First-principles data

We ran PBEsol on the (110) surface plane of RuIr (P4/mmm) (9.5 Å thin film) and found that its average nearest-neighbor distance is 2.620 Å, its z_max − z_min of the slab's atomic positions is 7.451 Å and its min. internuclear distance is 2.598 Å.